Computed values

compound  space group  theory  result
Ca$_2$AgTa$_3$O$_{10}$ (calcium silver tantalum oxide)  I$\bar{4}$m2  DFT-r2SCAN  ρ 6.62 g/cm3; E$_{compound}$ − E$_{competing}$ phases 89 meV per atom; atomization energy per atom 6.63 eV atom⁻¹
ThCr2Si2-type PrNi$_2$As$_2$  I4/mmm  DFT-r2SCAN  ρ 8.05 g/cm3; E$_{compound}$ − E$_{competing}$ phases 22 meV per atom; density of states at the Fermi level 0.39 per eV per atom
Ag$_2$BaSe$_2$ (silver barium selenide)  P$\bar{3}$m1  r2SCAN+rVV10  ρ 6.48 g/cm3; E$_{compound}$ − E$_{competing}$ phases 18 meV per atom; atomization energy per atom 3.82 eV atom⁻¹
CaZrN2  I41/amd  DFT-r2SCAN  ρ 5.03 g/cm3; E$_{compound}$ − E$_{competing}$ phases 91 meV per atom; atomization energy per atom 6.01 eV atom⁻¹
perovskite ErScO$_3$  -  DFT-r2SCAN  ρ 7.19 g/cm3; E$_{compound}$ − E$_{competing}$ phases 28 meV per atom
Ti$_3$PO$_2$  P$\bar{3}$m1  DFT-r2SCAN  ρ 4.91 g/cm3; E$_{compound}$ − E$_{competing}$ phases 360 meV per atom; atomization energy per atom 5.81 eV atom⁻¹; density of states at the Fermi level 0.49 per eV per atom
Sr3Cu2(CN2)N2  C2  DFT-r2SCAN  ρ 4.71 g/cm3; atomization energy per atom 4.67 eV atom⁻¹
Cs2Ni3S4  Fmmm  DFT-r2SCAN  ρ 4.29 g/cm3; E$_{compound}$ − E$_{competing}$ phases -105 meV per atom; atomization energy per atom 3.91 eV atom⁻¹